DFT results

Compound; Case; Method; Remark; Result
tetragonal (P42/nmc) HfO2:Gd with Gd at a cation-site fraction of 6.25% and compensating V_O at an O-site fraction of 1.56%; zero pressure, one Hf30Gd2O63 SQS; DFT (r2SCAN); "the same calculation in r2SCAN+rVV10 missed its lab check; the tetragonal cell has distorted in this method"; energy relative to the polar orthorhombic Pca2_1 phase 36.5 meV per formula unit
polar orthorhombic (Pca21) ZrO2 with Lu on 12.5% of the cation sites and Ta on 12.5% of the cation sites; stress-free, one quasi-random Zr24Lu4Ta4O64 cell, single domain, axis 1 the long one and 3 along the polarization as counted from fluorite; DFT (PBEsol); not checked against measurements; "C11 345 GPa; C22 366 GPa; C33 351 GPa; C23 122 GPa; C13 105 GPa; C12 137 GPa"
the gas-phase dissociative ionization e⁻ + VO(OH) → VO + OH⁺ + 2 e⁻; -; ωB97M-V//ωB97X-D3(BJ); not checked against measurements; minimum energy thermochemically required for the reaction at 0 K 17.54 eV
OH-terminated amorphous HfO2 (6.7 OH nm⁻²); reaction OH* + PhSH → SPh* + H2O (PhSH = benzenethiol), cell footprint 1.19 nm²; rev-vdW-DF2//r2SCAN+rVV10; "not checked against measurements; one patch of a glass that a learned potential made"; "E(adsorbed products) − E(separated reactants) -0.81 eV; reaction energy to the fully separated products, referenced to the separated reactants 0.86 eV; ΔE, separated reactants → separated products, annealed surface 0.59 eV; desorption energy of the gaseous by-product 1.67 eV"
amorphous indium zinc oxide with an atomic In:Zn ratio of 1:3; "O atom (bonded to 4 Zn; 2.72 Å from the defect) at interstitial H (charge -1; as H on metal; nearest metals Zn at 1.7 Å, Zn at 1.7 Å, Zn at 2.5 Å, Zn at 2.7 Å and Zn at 2.8 Å)"; DFT (r2SCAN); "such values missed their lab check; a learned potential made the glass; usually not the lowest form at this charge"; "¹⁷O quadrupolar coupling constant C_Q -1.41 MHz; EFG asymmetry parameter η 0.88"
Hf0.5Zr0.5O2:(In,Ta) in the polar Pca2₁ phase, on 6.25% and 6.25% of cation sites respectively; zero pressure, one Hf14Zr14In2Ta2O64 SQS; r2SCAN+rVV10; -; "effective coordination number of Ta 6.6; mean bond distance of Ta to its bonded neighbours 2.045 Å; effective coordination number of O 3.4; mean bond distance of O to its bonded neighbours 2.132 Å"
the reaction CH2CHCCH2* + O* → CH2CCHCH* + OH* on Ru(10-15); -; optB88-vdW//rev-vdW-DF2; the same calculation in rev-vdW-DF2 missed its lab check; E_act vs. separately adsorbed reactants 1.55 eV
wurtzite AlN with Sc on 4.17% of the cation sites; stress-free, one quasi-random Al46Sc2N48 cell; DFT-LDA; the same calculation in r2SCAN+rVV10 missed its lab check; "high-frequency relative permittivity ε∞ perpendicular to c 4.57; εzz^∞ (z ∥ c) 4.79"
a-In–Ga–Zn–O with cation ratio In:Ga:Zn = 1:2:1; "O atom (bonded to 1 In, 1 Ga and 1 Zn; 3.32 Å from the defect) at interstitial H (charge -1; as H on metal; nearest metals In at 1.8 Å, In at 2.6 Å, In at 3.2 Å, In at 3.4 Å and Ga at 3.4 Å)"; DFT (r2SCAN); "not checked against measurements; a learned potential made the glass; usually not the lowest form at this charge; without the cell's charged background, about 0.2 eV higher per unit of positive charge; with the core hole its sign may differ"; "initial-state chemical shift of the O 1s binding energy from its mean in the defect-free film -0.02 eV; O 1s binding energy shift in the initial-state approximation, relative to the same atom without the defect -0.01 eV"
amorphous Ta2O5 with 4.7 OH per nm²; reaction O-H* + MoOF4 → O-MoF4(OH)*, 1.27 nm² cell; HSE06-D3(BJ)//r2SCAN+rVV10; "r2SCAN+rVV10 missed its lab check on barriers; a lower path may exist; a proton moves first, over the path's highest saddle; one patch of a glass that a learned potential made; other bonds change too; the slab has a lower form"; transition-state energy (relative to the separated reactants, after a proton's move) -1.33 eV
ZrO2:(In,Nb) in the polar Pca2₁ phase, on 6.25% and 6.25% of cation sites respectively; zero pressure, one Zr28In2Nb2O64 SQS; r2SCAN+rVV10; -; "average low-frequency dielectric constant at constant strain 25.6; static dielectric constant along the long a axis at fixed strain 21.8; ε22^S (static) 27.5; static dielectric tensor component ε33 at fixed strain, with 3 along the polar axis c 27.5"
LaF3 (0001); reaction La(NMe2)* + F* + HNMe2(g) → La(NMe2)2* + HF(g) at a top La atom (originally bonded to 9 F), simulation cell with a 1.33 nm² cross-section parallel to the surface; HSE06-D3(BJ)//r2SCAN+rVV10; "not checked against measurements; a state may be metastable"; reaction energy ΔE for taking up the ligand 1.61 eV
gas-phase reaction BMe2(OEt) → BMe(OEt) + Me; -; CCSD(T)//PBE0-D3(BJ); not checked against measurements; bond strength as the dissociation enthalpy at T = 298 K 424.5 kJ mol⁻¹
5-layer stack of BN in Ab Bc Ab Ba Cb stacking; anion positions in capital letters, lowest atomic plane first; DFT-LDA; not checked against measurements; "a (fixed at the monolayer value) 2.489 Å; potential step (top vacuum minus bottom vacuum) -150.2 mV; vertical electric polarisation P_2D (upwards taken as positive) -1.330 pC/m"
O adsorbed on free-standing monolayer 1T-ZrSe2; -; hybrid DFT (HSE06); "the same atoms are lower as another defect; the spin is unsure; such sites, shapes and spins missed their lab check"; total spin moment, charge state 0 0.0 Bohr magnetons
c-silicon; F_i–O_i center, charge 0, spin 1/2, about Cs symmetry, nucleus: Si with 4 Si at 2.35 to 2.37 Å, 3.16 Å from the atom with the most spin, mean of 2 alike; DD-PBE0 on HSE06 geometries; this charge is never the stable one; N↑ − N↓ in the atom's Voronoi cell 0.028 electrons
wurtzite gallium nitride; point defect Ni_i, defect charge +2, spin magnetic moment 2 μB; PBEsol (partly with r2SCAN force constants) + T-matrix; "not checked against measurements; the defect's scattering is probably a little low; a weak resonance can come from the cell's size; leaves out scattering by the defect's spin or reorientation"; ν_res for phonon scattering 2.8 THz
gas-phase reaction Bi(OiPr)3 → BiH(OiPr)2 + Me2CO; -; CCSD(T)//PBE0-D3(BJ); not checked against measurements; enthalpy change of the reaction at 298 K 99.8 kJ mol⁻¹
amorphous Si3N4 with 4.3 NH2 and 4.3 NH per nm²; reaction MoF6 → MoF5* + F* (opening one of the surface's Si-N bonds), 1.16 nm² cell; HSE06-D3(BJ)//r2SCAN+rVV10; "r2SCAN+rVV10 missed its lab check on barriers; its edge-sharing tetrahedra may be unusually reactive; one patch of a glass that a learned potential made; the slab has a lower form"; "surface reaction barrier starting from the adsorbed state 0.59 eV; transition-state level, with the zero of energy at the separated reactants -0.56 eV"
bare Mo(110); C atom (bonded to 3 C) of intact adsorbed Pt(MeCp)Me3, coverage 0.89 per nm²; r2SCAN ΔSCF on r2SCAN+rVV10 geometries; "its lab check passed, but had no case like this; partly dissociated, with a bond stretched by over 18%"; C 1s core-electron binding energy (CEBE) from EF on a scale anchored to one measured line 283.88 eV
amorphous SiC:H dielectric whose H atomic fraction is 42% (represented by Si40C44H60); reaction Si-H + H2 → Si-H + H2 of one molecule with one Si-H bond, one representative 1.5 Å bond, attacked Si coordinated by 1 H and 3 C, leaving H by 1 Si; rev-vdW-DF2 on r2SCAN+rVV10 geometries; "not checked against measurements; the glass is a bond-switching model"; insertion energy of the intact molecule from the gas phase to a site beside the bond in the empty glass 0.51 eV
CF/CoSi2(111) adsorption system, bare substrate with Si-Co-Si trilayer termination; coverage 0.91 per nm², reacted: split into C (on Si) and F (on Si), 1 C-F bond opened; RPBE; "not checked against measurements; other products may be lower"; ΔE_ads, reactive, from the gas phase (exothermic < 0) -5.13 eV
amorphous SiO2 with 4.1 OH per nm²; reaction O-H* + SiH3(NMe2) → O-SiH3* + HNMe2 (first ligand exchange), 1.45 nm² cell; RPBE//r2SCAN+rVV10; "not checked against measurements; one patch of a glass that a learned potential made"; "precursor-state adsorption energy before reaction (negative = bound) -0.21 eV; reaction energy with both reactants and products at infinite separation -0.51 eV; energy of the separated products relative to the separated reactants, at the best site found -0.52 eV; reaction energy ΔE, separated reactants → adsorbed products (before desorption) -0.41 eV; desorption energy of the gaseous product -0.10 eV"
an O vacancy near the interface of HfO2/SiO2 on Si(001); 2.7 Å into the amorphous SiO2 from interface 2, the first interface of SiO2 with HfO2, at a site bonded to 2 Si, Fermi level at the VBM of Si, against O2 molecules; DFT (r2SCAN); "one site in one model; not checked against measurements"; formation energy of the 0 charge state 5.43 eV